Calculated properties

At the r²SCAN on HSE06 geometries level, a silver substitutional (AgGe) in alpha-germanium (at the measured lattice, charge -2, spin 1/2, about Cs symmetry, nucleus: Ag with 4 Ge at 2.43 to 2.48 Å, part of the defect, 2.48 Å from the atom with the most spin) (remark: probably depends on the cell's size; sensitive to the k-mesh) shows a local spin population from Voronoi analysis of 0.133 electrons.

According to DD-PBE0 on HSE06 geometries, the sulfur-zinc pair (SSi–ZnSi) in diamond cubic elemental silicon (charge +1, spin 1/2, about Cs symmetry, nucleus: Zn with 3 Si at 2.34 to 2.41 Å and 1 S at 2.59 Å, part of the defect, 2.41 Å from the atom with the most spin) (remark: probably depends on the cell's size) has a local spin population from Voronoi analysis of 0.095 electrons.